LaTi$_2$Ge$_4$ (lanthanum titanium germanide) (I4/mmm, tetragonal) was studied in HISS, where its calculated band-gap energy equals 0.0 eV. LiZrRhSi (lithium zirconium rhodium silicide) (F$\bar{4}$3m, cubic) was studied in WC, where its calculated band-gap energy equals 1.5 eV. Within DFT-HSE06, CsTlIn$_2$Cl$_4$ (cesium thallium indium chloride) (P2/m, monoclinic) is found to have a calculated band-gap energy of 3.0 eV. Sr$_6$AsN (C2/m, monoclinic) (-3% uniaxial strain along [100], other dimensions held) was studied in DFT-PBEsol, where its calculated band-gap energy equals 0.0 eV.